r2SCAN shifted to the HSE06 gap run on F6 Fr1 Tl5 (C2/m) finished: optical absorption edge at 1 μm⁻¹ (direct transitions only) = 4.22 eV, theoretical onset–gap separation (E_onset − E_gap) = 0.21 eV, optical absorption edge at 10 μm⁻¹ (direct transitions only) = 4.32 eV, α_dir(589 nm) = 0.00 per μm, η_max of an ideal 0.5 μm thick solar cell (direct transitions only) = 0.0 %
r2SCAN shifted to the HSE06 gap run on Li4 O6 Pb1 Ti1 (C2) finished: optical absorption edge at 1 μm⁻¹ (direct transitions only) = 3.93 eV, theoretical onset–gap separation (E_onset − E_gap) = 0.19 eV, optical absorption edge at 10 μm⁻¹ (direct transitions only) = 4.17 eV, α_dir(589 nm) = 0.00 per μm, η_max of an ideal 0.5 μm thick solar cell (direct transitions only) = 0.1 %
r2SCAN shifted to the HSE06 gap run on O8 Ti1 Zn4 Zr1 (C2/m) finished: optical absorption edge at 1 μm⁻¹ (direct transitions only) = 4.07 eV, theoretical onset–gap separation (E_onset − E_gap) = 0.53 eV, optical absorption edge at 10 μm⁻¹ (direct transitions only) = 4.51 eV, α_dir(589 nm) = 0.00 per μm, η_max of an ideal 0.5 μm thick solar cell (direct transitions only) = 0.0 %
r2SCAN+rVV10 shifted to the HSE06 gap run on LuBr3 (R-3) finished: optical absorption edge at 1 μm⁻¹ (direct transitions only) = 5.50 eV, theoretical onset–gap separation (E_onset − E_gap) = 0.30 eV, optical absorption edge at 10 μm⁻¹ (direct transitions only) = 5.70 eV, α_dir(589 nm) = 0.00 per μm, η_max of an ideal 0.5 μm thick solar cell (direct transitions only) = 0.0 %
r2SCAN shifted to the HSE06 gap run on Cl2 Cu2 O5 Te2 (P-4) finished: optical absorption edge at 1 μm⁻¹ (direct transitions only) = 3.48 eV, theoretical onset–gap separation (E_onset − E_gap) = 0.07 eV, optical absorption edge at 10 μm⁻¹ (direct transitions only) = 3.65 eV, α_dir(589 nm) = 0.00 per μm, η_max of an ideal 0.5 μm thick solar cell (direct transitions only) = 1.3 %
r2SCAN shifted to the HSE06 gap run on Al1 F5 Pb1 (I4/m) finished: optical absorption edge at 1 μm⁻¹ (direct transitions only) = 7.04 eV, theoretical onset–gap separation (E_onset − E_gap) = 0.22 eV, optical absorption edge at 10 μm⁻¹ (direct transitions only) = 7.25 eV, α_dir(589 nm) = 0.00 per μm, η_max of an ideal 0.5 μm thick solar cell (direct transitions only) = 0.0 %
r2SCAN+U shifted to the HSE06 gap run on Li2 Mn1 Na1 O4 (Pmn2₁) finished: optical absorption edge at 1 μm⁻¹ (direct transitions only) = 3.68 eV, theoretical onset–gap separation (E_onset − E_gap) = 0.05 eV, optical absorption edge at 10 μm⁻¹ (direct transitions only) = 3.81 eV, α_dir(589 nm) = 0.00 per μm, η_max of an ideal 0.5 μm thick solar cell (direct transitions only) = 0.6 %
r2SCAN+U shifted to the HSE06 gap run on As6 Ni17 O32 (P2/m) finished: optical absorption edge at 1 μm⁻¹ (direct transitions only) = 4.57 eV, theoretical onset–gap separation (E_onset − E_gap) = 0.79 eV, optical absorption edge at 10 μm⁻¹ (direct transitions only) = 5.09 eV, α_dir(589 nm) = 0.00 per μm, η_max of an ideal 0.5 μm thick solar cell (direct transitions only) = 0.0 %
r2SCAN+rVV10 shifted to the HSE06 gap run on Bi1 Cs4 Pm3 S8 (R-3m) (remark: 4f levels left out) finished: optical absorption edge at 1 μm⁻¹ (direct transitions only) = 3.38 eV, theoretical onset–gap separation (E_onset − E_gap) = 0.49 eV, optical absorption edge at 10 μm⁻¹ (direct transitions only) = 3.81 eV, α_dir(589 nm) = 0.00 per μm, η_max of an ideal 0.5 μm thick solar cell (direct transitions only) = 1.7 %
r2SCAN+U+rVV10 shifted to the HSE06 gap run on Fe₃(SO₄)₂(OH)₅·2H₂O (P1) finished: optical absorption edge at 1 μm⁻¹ (direct transitions only) = 3.81 eV, theoretical onset–gap separation (E_onset − E_gap) = 0.08 eV, optical absorption edge at 10 μm⁻¹ (direct transitions only) = 4.23 eV, α_dir(589 nm) = 0.00 per μm, η_max of an ideal 0.5 μm thick solar cell (direct transitions only) = 0.3 %
r2SCAN shifted to the HSE06 gap run on Cs1 Hf1 N1 O1 (Pca2₁) finished: optical absorption edge at 1 μm⁻¹ (direct transitions only) = 4.79 eV, theoretical onset–gap separation (E_onset − E_gap) = 0.45 eV, optical absorption edge at 10 μm⁻¹ (direct transitions only) = 4.97 eV, α_dir(589 nm) = 0.00 per μm, η_max of an ideal 0.5 μm thick solar cell (direct transitions only) = 0.0 %
r2SCAN+rVV10 shifted to the HSE06 gap run on S1 Se1 Si1 (Ima2) finished: optical absorption edge at 1 μm⁻¹ (direct transitions only) = 3.93 eV, theoretical onset–gap separation (E_onset − E_gap) = 0.72 eV, optical absorption edge at 10 μm⁻¹ (direct transitions only) = 4.43 eV, α_dir(589 nm) = 0.00 per μm, η_max of an ideal 0.5 μm thick solar cell (direct transitions only) = 0.2 %
r2SCAN+rVV10 shifted to the HSE06 gap run on phosphorus tribromide (Pnma) finished: optical absorption edge at 1 μm⁻¹ (direct transitions only) = 4.20 eV, theoretical onset–gap separation (E_onset − E_gap) = 0.19 eV, optical absorption edge at 10 μm⁻¹ (direct transitions only) = 4.43 eV, α_dir(589 nm) = 0.00 per μm, η_max of an ideal 0.5 μm thick solar cell (direct transitions only) = 0.0 %
r2SCAN+U shifted to the HSE06 gap run on Fe1 Gd1 O6 Te1 (P-31c) finished: optical absorption edge at 1 μm⁻¹ (direct transitions only) = 3.91 eV, theoretical onset–gap separation (E_onset − E_gap) = 0.06 eV, optical absorption edge at 10 μm⁻¹ (direct transitions only) = 4.64 eV, α_dir(589 nm) = 0.00 per μm, η_max of an ideal 0.5 μm thick solar cell (direct transitions only) = 0.1 %
r2SCAN+rVV10 shifted to the HSE06 gap run on Cs1 Dy2 Li1 S4 (Cmcm) (remark: 4f levels left out) finished: optical absorption edge at 1 μm⁻¹ (direct transitions only) = 3.26 eV, theoretical onset–gap separation (E_onset − E_gap) = 0.43 eV, optical absorption edge at 10 μm⁻¹ (direct transitions only) = 3.87 eV, α_dir(589 nm) = 0.00 per μm, η_max of an ideal 0.5 μm thick solar cell (direct transitions only) = 2.4 %
r2SCAN shifted to the HSE06 gap run on PZT 60/40 (Cm) finished: optical absorption edge at 1 μm⁻¹ (direct transitions only) = 3.95 eV, theoretical onset–gap separation (E_onset − E_gap) = 0.09 eV, optical absorption edge at 10 μm⁻¹ (direct transitions only) = 4.50 eV, α_dir(589 nm) = 0.00 per μm, η_max of an ideal 0.5 μm thick solar cell (direct transitions only) = 0.1 %